Calculated properties

- Ni5O6 in C2/m: r2SCAN+U crystallographic density D_x 6.12 g cm⁻³, D(E_F) 0.289 per eV per atom
- K2Ba2ZrSb2Te2 in P21/c, temperature: 300: Boltzmann equation in PET-MAD, on a structure that the potential relaxed and DFT didn't κ_C/(κ_P + κ_C) at room temperature (phonon BTE, ML potential) 37.53 %, four-phonon scattering rate normalized to the total rate for heat-carrying phonons at room temperature (BTE with MLP force constants) 11.7 %, mean free path above which phonons carry half of the heat at room temperature (Boltzmann transport, machine-learned potential) 8.5 nm, lattice contribution to the a-axis thermal conductivity at room temperature (MLFF + BTE) 0.40 W m⁻¹ K⁻¹, BTE-calculated LTC along the b axis at room temperature using a machine-learning force field (MLFF) 0.26 W m⁻¹ K⁻¹, κ_L,c(300 K) from MLIP + phonon BTE 0.29 W m⁻¹ K⁻¹
- Mn2Fe3Rh3 in P-4m2: r2SCAN crystallographic density D_x 9.05 g cm⁻³, energy relative to competing phases 75 meV/atom, cohesive energy (E_coh) 4.82 eV per atom, D(E_F) 0.66 per eV per atom
- Mg2BN2Cl in R-3m: r2SCAN E_f -1.39 eV per atom
- Na3GaP2 in Ibam: Meep, on r2SCAN+rVV10 with the gap of HSE06 extinction ratio of the wire-grid polariser at a wavelength of 248 nm 38.5 dB, WGP transmittance at 248 nm 43 %
- Ba4YBi2TaO12 in Cm: derived from HSE06, and from the Bethe-Salpeter equation (on r2SCAN's bands, from G0W0's gap), with any spin-orbit correction first bright exciton energy with spin-orbit correction 2.19 eV
- In4GeTe5 in I4/m: r2SCAN+rVV10 principal plasma energy ratio ħω_p,mid/ħω_p,max 0.93, integrated solar absorptance A_sol of an optically flat surface 40 %, visible light transmittance of a film 10 nm thick 18 %, quasi-static Q_LSPR (−ε_1/ε_2) at 633 nm 0.00, reflectivity R(λ = 633 nm) 44 %, absolute reflectance anisotropy between polarizations at 633 nm 7 points
- Hf2OS3 in P21/m, carriers: electrons: HSE06 limited density-of-states mass m_d for electrons with the HSE06 hybrid functional 0.78 mₑ
- NaYSnS4 in P2/c: HSEsol calculated direct band gap 2.68 eV, calculated band gap with SOC 2.53 eV, crystallographic density D_x 3.47 g cm⁻³, energy relative to competing phases 42 meV/atom
- GeSiB23As23 in P3m1: r2SCAN+rVV10 bulk elastic modulus 139 GPa
- TaOsAs in Pnma, (210) surface: r2SCAN+rVV10 surface energy σ 1.62 J/m^2
- Ta2V4O9 in P321: r2SCAN+U, with HSE06's ε∞ wavenumber of the highest vibrational mode at the Brillouin zone center with TO–LO splitting 743 cm^-1
- ThPt15In2Sn2 in P4/mmm: Meep, on r2SCAN dense-line contrast of the mask 96.2 %, mask-induced best-focus difference between two pitches 6.0 nm
- MgSc2Hf2TiN6 in C2/m: r2SCAN average volume per atom 11.0 Å3/atom
- GeAs4Se8 in F-43m: r2SCAN+rVV10 average volume per atom 25.4 Å3/atom
- ScOBr in Pnma: HSE06, on the structure from r2SCAN+rVV10, of the electrons alone, at long wavelengths index of refraction calculated with HSE06 1.859, birefringence at the HSE06 level 0.222